{"formula": "Hf6C3N2O", "sg": "C2/m", "xc": "SevenNet-0 (machine-learned potential)", "formation energy [eV atom⁻¹]": -1.58}
{"formula": "Sc2Pd2Sn(0001) slab", "sg": "R-3m", "case": "film thickness 9.8 Å", "xc": "DFT (r2SCAN)", "average nearest-neighbour interatomic distance [angstrom]": 2.762, "separation of the film's two opposite outermost atomic planes [angstrom]": 8.261, "shortest interatomic distance [angstrom]": 2.736}